Simulation summary

DFT (r2SCAN) run on Ti6RuB2 (space group Cmmm) finished: density = 5.54 g/cm³, energy above competing phases = 58 meV/atom, cohesive energy = 5.72 eV/atom, states at Fermi level = 0.96 per eV per atom
DFT (r2SCAN) run on RuIrCu2Zn4 (space group Amm2) finished: shear modulus = 55 GPa, Young's modulus = 149 GPa
r2SCAN+U run on Li2CrO3 (space group P6_122) finished: volume = 9.9 Å³/atom
r2SCAN+U run on alpha-vanadyl sulfate (space group P4/n) finished: density = 3.50 g/cm³, energy above competing phases = 19 meV/atom; vs measured: density = 3.36 g/cm³ (α, powder, X-ray density)
DFT (r2SCAN) run on MnMo2N3 (space group P6_3/mcm) finished: net magnetic moment = 0.54 μB/atom
r2SCAN+U run on K2FeVF6 (space group I4/mmm) finished: formation energy = -2.93 eV/atom
DFT (r2SCAN) run on NbS4 (space group C2/m) finished: electronic permittivity by r2SCAN = 6.17
DFT (r2SCAN) run on Rb2LiLuSb2 (space group Ibam) finished: net magnetic moment = 0.00 μB/atom